First-principles data

Sr5N2S2 in #12 | SG4 | electron effective mass: 0.27 electron masses
CaCdI4 in C2/m, sheet, 2 layers | r2SCAN+D3(BJ) | electron effective mass: 0.46 electron masses
SrPbTa2O7 in #5 | WC | electron effective mass: 0.94 electron masses
Ba2SrSi3O9 in R-3m | revTPSS | electron effective mass: 0.41 electron masses
ZrW2O8 in C2/c | r2SCAN | electron effective mass: 1.42 electron masses
LiCrBr4 in P2/m, sheet, 1 layer | HSE06 | electron effective mass: 1.02 electron masses
Cs4RbCuSb2 in #166 | PBEsol | electron effective mass: 0.20 electron masses
TlHgInCl6 in #149 | LDA | electron effective mass: 0.61 electron masses
MgAg2SiSSe3 in #8 | r2SCAN+SOC | electron effective mass: 0.19 electron masses
W2S3Te in #10, two-dimensional crystal, 2-layer slab | r2SCAN+D3(BJ) | electron effective mass: 0.56 electron masses
Ca2LaInSe3S in #6 | HSE06 | electron effective mass: 0.50 electron masses
ScNbO4 in #65 | PBEsol | electron effective mass: 0.82 electron masses
Cu2CdI4 in Fmm2 | PBEsol | electron effective mass: 0.20 electron masses
Cs4KH5 in #166 | PBEsol (remark: doubtful) | electron effective mass: 0.47 electron masses
Ga5P4Sb in #82 | r2SCAN+D3(BJ) (remark: doubtful) | electron effective mass: 0.30 electron masses
GaAlS2Se in #8 | PBEsol+D3(BJ) | electron effective mass: 0.24 electron masses